| Compound | Symmetry | System | Theory | Remark | Result |
|---|---|---|---|---|---|
| beryllium cadmium zinc sulfide (Be$_{2}$CdZn$_{2}$S$_{5}$) | R3m, no. 160 | under biaxial strain of +3% in the (11$\bar{2}$0) plane | HSE | - | volume 19.3 Å³/atom |
| intermetallic Ni$_{2}$Ag$_{3}$ | R$\bar{3}$m, no. 166 | - | GGA-PBEsol | - | formation energy 0.23 eV/atom |
| cesium rubidium lanthanum oxide (CsRbLa$_{2}$O$_{4}$) | P$\bar{6}$m2, no. 187 | - | r²SCAN | without LO-TO splitting | highest zone-center phonon frequency 434 cm-1 |
| Rh3Sn | P63/mmc | - | HSE | doubtful: it includes the strain energy of another functional's geometry | formation energy -0.42 eV/atom |
| CdCoSnSe4 | I-4 | - | MACE-MPA-0 (machine-learned potential) | not the ground state | elastic constant C44 18.60 GPa; Poisson's ratio (Hill average) 0.264; longitudinal speed of sound in a polycrystal 2.801 km/s; transverse speed of sound in a polycrystal 1.586 km/s; elastic Debye temperature 173.8 K |
| AgBC$_{4}$N$_{4}$ | P$\bar{4}$3m, no. 215 | uniaxial strain ε = +0.75% along [111] | r²SCAN | - | calculated smallest direct gap 4.708 eV |
| calcium ruthenium antimonide (CaRu$_{2}$Sb$_{2}$) | I4/mmm, no. 139 | - | revTPSS | - | formation energy -0.37 eV/atom |
| Hf$_{3}$S$_{4}$Te$_{2}$ | C2/m, no. 12 | - | r2SCAN+D3(BJ) | - | formation energy -1.56 eV/atom |